- O-site N near the a-HfO2/a-In2O3 interface, 2.3 Å from interface 1 on the amorphous In2O3 side: r²SCAN (remark: one site in one model; shallow levels aren't counted; includes a wider rearrangement of the stack; its depth differs with its charge) equilibrium charge state for EF = E_VBM of a-In2O3 7 e, most stable charge state when EF lies at the CBM of a-In2O3 2 e